Simulation summary

## Ta2Si [I4/mcm, No. 140], hop of a host Ta atom into an adjacent Ta vacancy, jump vector (0.33, -0.33, 0) in fractional coordinates, jump length 2.85 Å
RPBE + a wind-force scattering model results
remark: the same calculation in r2SCAN missed its lab check; its sign is often wrong in transition metals
wind effective charge–resistivity product K for current along the hop direction (negative if the atom is pushed with the electrons): 236 μΩ·cm

## Au [Fm-3m, No. 225], impurity-diffusion jump of one magnesium atom into a neighboring gold vacancy, jump vector (0, 0.5, 0.5) in fractional coordinates, jump length 2.92 Å
LAK + a wind-force scattering model results
remark: the same calculation in r2SCAN missed its lab check; the calculated sign isn't robust
wind effective charge–resistivity product K for current along the hop direction (negative if the atom is pushed with the electrons): -22 μΩ·cm